| Formula | Symmetry | Case | Functional | Remark | Result |
|---|---|---|---|---|---|
| Pd4Cu3Sb | Pmma | - | r2SCAN meta-GGA | - | palladium 4d density of states at the Fermi energy per eV per palladium atom 0.23; copper 3d density of states at the Fermi energy per eV per copper atom 0.13; antimony 5s density of states at the Fermi energy per eV per antimony atom 0.065; antimony 5p density of states at the Fermi energy per eV per antimony atom 0.50 |
| BaIn₂Te₄ | No. 87 | - | r2SCAN+rVV10 | - | electron DOS effective mass 0.35 m_0; effective conduction band density of states (300 K) 5.3e+18 cm⁻³; E_CB2 − E_CB1 1.64 eV; hole eff. mass 0.63 m_0; hole density-of-states effective mass 1.0 m_0; valence band effective density of states Nv at 300 K 2.7e+19 cm⁻³ |
| Y₃Mg₃Cu₂Au | No. 189 | - | r2SCAN meta-GGA | - | CIELAB lightness L* 85; colour parameter a* -5; color parameter b* 12; C*ab 13 |
| TaPd₂Au₆ | No. 12 | - | r2SCAN meta-GGA | - | imaginary part of the dielectric constant due to interband transitions at 0.5 eV 67; imaginary part of the dielectric constant due to interband transitions at 0.75 eV 40; imaginary part of the dielectric constant due to interband transitions at 1 eV 28; imaginary part of the dielectric constant due to interband transitions at 1.25 eV 27; imaginary part of the dielectric constant due to interband transitions at 1.5 eV 26; imaginary part of the dielectric constant due to interband transitions at 2 eV 26 |
| CsTbBeSe3 | Cmcm | - | r2SCAN+rVV10 | 4f levels left out | calculated minimum vertical gap between the valence and conduction bands 2.51 eV |
| LaYCu₃ | No. 63 | - | r2SCAN meta-GGA | - | stiffness coefficient c44 17.9 GPa; stiffness coefficient c55 21.1 GPa; stiffness coefficient c66 11.7 GPa |
| 9R Na | No. 166 | - | r2SCAN meta-GGA | - | imaginary part of the dielectric constant due to interband transitions at 0.5 eV 0.08; imaginary part of the dielectric constant due to interband transitions at 0.75 eV 0.19; imaginary part of the dielectric constant due to interband transitions at 1 eV 0.22; imaginary part of the dielectric constant due to interband transitions at 1.25 eV 0.18; imaginary part of the dielectric constant due to interband transitions at 1.5 eV 0.13; imaginary part of the dielectric constant due to interband transitions at 2 eV 0.10 |
| TaNiS₃ | No. 11 | - | r2SCAN+rVV10 | metallic, and in good metals electrons carry most of the heat | B/G 1.65; longitudinal sound velocity vL 3.67 km s⁻¹; shear sound velocity 2.12 km s⁻¹; average sound speed v_avg 2.36 km s⁻¹; Debye temp. 264 K; glass limit of κ_lat 0.62 W m-1 K-1 |
| Co₂IrAl₄ | No. 166 | - | r2SCAN meta-GGA | - | imaginary part of the dielectric constant due to interband transitions at 0.5 eV 95; imaginary part of the dielectric constant due to interband transitions at 0.75 eV 55; imaginary part of the dielectric constant due to interband transitions at 1 eV 35; imaginary part of the dielectric constant due to interband transitions at 1.25 eV 23; imaginary part of the dielectric constant due to interband transitions at 1.5 eV 16; imaginary part of the dielectric constant due to interband transitions at 2 eV 12 |
| Y₄TeS₂ | No. 166 | - | r2SCAN+rVV10 | - | cell volume per atom 25.4 Å³/atom |
| La2Ag5Ga3 | Ibam | - | r2SCAN meta-GGA | - | average atomic basin volume of lanthanum from Bader analysis 23.7 Å3; average atomic basin volume of silver from Bader analysis 22.2 Å3; average atomic basin volume of gallium from Bader analysis 19.0 Å3 |
| LaYZn₂Ga₂ | No. 156 | - | r2SCAN meta-GGA | - | Zn 3d orbital occupancy per atom 9.9; mean energy of the filled zinc 3d states measured from the Fermi level -7.46 eV; Ga 4s orbital occupancy per atom 1.3; mean energy of the filled gallium 4s states measured from the Fermi level -6.45 eV; Ga 4p orbital occupancy per atom 2.8; mean energy of the filled gallium 4p states measured from the Fermi level -1.99 eV |
| Pt6GaBi | P4/mmm | - | r2SCAN meta-GGA | - | incompressibility 203 GPa |
| TcH6F12 | R-3 | - | HSE06 hybrid DFT | - | calculated minimum vertical gap between the valence and conduction bands 2.05 eV |
| CuAs₂O₆ | No. 136 | - | r2SCAN+U | - | calculated minimum vertical gap between the valence and conduction bands 0.72 eV |
| AuPClF₃ | No. 62 | - | r2SCAN+rVV10 | - | P–F nearest-neighbor distance 1.54 angstrom; Au–P nearest-neighbor distance 2.18 angstrom; Au–Cl nearest-neighbor distance 2.30 angstrom |
| Cs3HoY2S6 | C2/m | - | r2SCAN+rVV10 shifted to the HSE06 gap | - | index of refraction at 589 nm for light polarized perpendicular to the ab-plane 2.22; na(589 nm) 2.28; refractive index for 589 nm light polarised parallel to the b-axis 2.28 |
| Li2GdYF8 | I-4 | 155Gd Mössbauer spectrum | r2SCAN meta-GGA | - | Gd Mössbauer isomer shift with respect to a source in SmPd₃ 0.60 mm/s; quadrupole coupling eQV_zz at the Gd site -3.17 mm/s; Vzz(Gd) -7.19 ×10²¹ V/m²; EFG asymmetry parameter η at the Gd site 0.00 |
| ordered Ba₀.₂₅Sr₀.₇₅S | No. 123 | - | r2SCAN+rVV10 | - | formation energy -2.46 eV per atom |
| C₈H₉F₂N₃O₄ | No. 4 | - | r2SCAN+rVV10 | - | energy separation ΔE to the next valence band 0.00 eV |
| Pu2O(AsO4)2 | C2221 | - | r2SCAN+U | - | site-resolved magnetic moment (Pu) 3.42 μB |
| Rb₃La₂PuS₆ | No. 12 | - | r2SCAN+rVV10 | - | a-axis hole mass mh,a 46 m_0 |
| Ni₃V₂Se₈ | No. 55 | - | r2SCAN shifted to the HSE06 gap | - | na(589 nm) 3.79; refractive index for 589 nm light polarised parallel to the b-axis 3.29; refractive index along the c axis at 589 nm 4.27 |
| Tl₂GeIBrCl₂ | No. 107 | - | r2SCAN+rVV10 | - | Vzz(Cl) 11.8 ×10²¹ V/m²; EFG asymmetry parameter η at the Cl site 0.12; absolute value of the nuclear quadrupole coupling constant of chlorine 23.3 MHz; highest nuclear quadrupole resonance frequency of chlorine 11.7 MHz |